We ran DFT (r2SCAN) on Ge<sub>2</sub>MgNi<sub>9</sub> (space group P4/mmm, No. 123) and found that its unscreened Drude plasma energy is 2.85 eV, its lowest principal unscreened plasma frequency is 2.54 eV, its position of the lowest plasmon resonance is 17.51 eV, its localised surface plasmon Q factor (−ε<sub>1</sub>/ε<sub>2</sub>) for 633 nm light is 0.44, its solar absorptance α<sub>s</sub> (opaque) is 33 % and its T<sub>lum</sub> (film thickness 10 nm) is 19 %. We ran DFT (r2SCAN) on GeScTi (space group I4/mmm, No. 139) and found that its unscreened Drude plasma energy is 2.84 eV, its lowest principal unscreened plasma frequency is 2.39 eV, its position of the lowest plasmon resonance is 16.17 eV, its solar absorptance α<sub>s</sub> (opaque) is 51 %, its T<sub>lum</sub> (film thickness 10 nm) is 24 % and its width of the photon-energy range with hyperbolic dispersion is 0.00 eV.